Calculations on a C atom (in C4H9O2Sb; bonded to 2 H, O and C) of the adsorbed product of the step O-Sb(OEt)2* + H → O-Sb(OEt)(OCHMe)* + H2 (earlier: Sb(OEt)3 binds at O-H and loses OEt as EtOH) on α-cristobalite SiO2 (101) with silanol number α_OH = 4.9 nm⁻² (single silanols) (at a coverage of 0.61/nm²) with PBEsol ΔSCF on r2SCAN+rVV10 geometries (remark: its lab check passed, but had no case like this; the product may have lower forms; less sure, as electrons probably drifted into a level that the hole pulls down) yield a C 1s core-level binding energy (CLBE, from the surface's pre-adsorption vacuum level, aligned to one measured peak) of 292.08 eV.
With r2SCAN ΔSCF on r2SCAN+rVV10 geometries, we obtain for a C atom (bonded to 3 H and Si; one of 3 alike) of intact adsorbed SiMe3F on (-111)-oriented monoclinic HfO2 after surface hydroxylation (2.3 × 10¹⁴ terminal and 2.3 × 10¹⁴ bridging OH groups/cm²) (at a coverage of 0.76/nm²) (remark: its lab check passed, but had no case like this; at best metastable, as a reacted form is lower) a C 1s core-level binding energy (CLBE, from the surface's pre-adsorption vacuum level, aligned to one measured peak) of 290.04 eV.